Calculated properties

Q: What does r2SCAN give for Tl2ClBr (space group P4/mmm, no. 123)?
A: The hole mass (harmonic mean over directions) is 0.464 m_e.